{"formula": "AbA-CaC-AbA polytype of 3-layer WS2", "case": "stacking notation starts at the bottom, capitals mark anions", "xc": "r2SCAN+rVV10", "lattice constant (fixed at the lone layer's) [Å]": 3.173, "electrostatic potential step (vacuum above minus below) [mV]": 0.0, "out-of-plane 2D polarization (positive upward) [pC/m]": 0.000}